Calculated properties

## yttrium iodide (YI3), hafnium replacing yttrium in a sheet, substitution level 1/8
SevenNet-0+D3(BJ) (machine-learned potential) results
energy of substitution: 2.37 eV

## 211 MAX phase Nb2AlC, lutetium replacing niobium, substitution level 1/16
HSE06 results
energy of substitution: 0.66 eV

## HfTiZn2 (space group P4/mmm), Nb substituting for Ti, 1 in 8
HSE06 results
remark: doubtful: it includes the strain energy of another functional's geometry
energy of substitution: 0.55 eV

## TiVO3 (space group P1), Zr substituting for Ti (site 3 of 4), 1 in 8
WC results
remark: not the ground state; doubtful: it includes the strain energy of another functional's geometry
energy of substitution: 0.05 eV

## BeCdSn2As4 (space group I-4), Si substituting for Sn (site 2 of 2), 1 in 8
SevenNet-l3i5 (machine-learned potential) results
energy of substitution: 0.09 eV

## CaF2-type platinum dialuminide, magnesium replacing platinum, substitution level 1/8
HSE06 results
remark: doubtful: it includes the strain energy of another functional's geometry
energy of substitution: 4.15 eV

## Mg2Cu3Ge (space group R-3m), arsenic replacing germanium, substitution level 1/4
PBEsol results
energy of substitution: 0.13 eV

## Zr3Ti2N5 (space group C2/m), tungsten replacing zirconium (site 1 of 2), substitution level 1/15
MACE-MPA-0 (machine-learned potential) results
energy of substitution: 2.93 eV